r²SCAN predicts that a Ga atom (bonded to 4 O; 3.24 Å from the defect) at an O vacancy holding two H (charge 0; as two H on metals; the missing O was bonded to 2 In and 1 Ga; nearest metals Ga at 1.8 Å, In at 2.3 Å, In at 2.4 Å, Ga at 3.2 Å and Ga at 3.4 Å) in a-InGaZnO₄ (low density, 5.24 g/cc) (remark: not checked against measurements; a learned potential made the glass; with the core hole its sign may differ) has an initial-state Ga 1s binding-energy shift (relative to its element's mean in the defect-free film) of -0.52 eV and an initial-state Ga 1s binding-energy shift (relative to the same atom without the defect) of 0.11 eV.